According to hybrid DFT (HSE06), the Hf_Al defect in chalcopyrite CuAlS2 (on 1 of 10 sublattice sites) has a calculated widest gap in the density of states around E_F of 1.988 eV, a calculated E_LUMO − E_HOMO of 1.073 eV, a total magnetization of the cell of 1 Bohr magnetons and a max. atomic spin moment m_s of 0.473 Bohr magnetons. Experimentally, undoped CuAlS2 (chalcopyrite, I-42d) has a band gap of 3.49 eV (direct).
According to hybrid DFT (HSE06), tetragonal KLi2NiO2 in I4/mmm, #139 has a magnetization M of 0.17 μB/atom.
At the DFT (LDA) level, a nanosheet of triclinic CuC4NH3I in P-1, #2 (1 ML) shows an E_vac − E_CBM of 3.85 eV.
At the DFT-PBEsol level, CaBiO3 in R-3 shows a theoretical density of 6.570 g cm⁻³, a ⟨d_NN⟩ of 2.187 angstrom, a unit-cell parameter a of 5.931 angstrom, a lattice constant c of 14.79 angstrom and an average bond length from Ca to its 6 closest atoms of 2.414 angstrom.